According to linear response in r2SCAN, ScPtSn (space group F-43m) has a total EPC strength of 0.43.
At the linear response in r2SCAN level, La2CuGe3 (space group P-6m2) shows a total EPC strength of 0.97.